First-principles data

AuZn(100) on a SrO(100) substrate
functional: r2SCAN+rVV10
remark: this method failed a lab check: work of separation
work of interfacial separation: 1.23 J/m2